## CCHCHCC on Rh(211) with 16.9 preadsorbed O atoms per nm², slab cell with a surface area of 1.07 nm²
RPBE//rev-vdW-DF2 results
remark: the same calculation in rev-vdW-DF2 missed its lab check on clean surfaces; the surface itself rearranges; the layer rearranges into a higher form than its reference, and a lower one may exist; the layer has a lower arrangement that the search missed; may include a further rebuilding of the surface; the layer is metastable
formation energy relative to CH4(g) and H2(g): 9.66 eV
adsorption energy relative to that on the clean surface (positive = destabilized): 2.83 eV

## AlH(CH3) adsorbate on D0₂₃-type ZrAl3(110), Al termination
optB88-vdW//rev-vdW-DF2 results
remark: the same calculation in rev-vdW-DF2 missed its lab check
ΔEf vs. Al(s) and CH4(g): -0.26 eV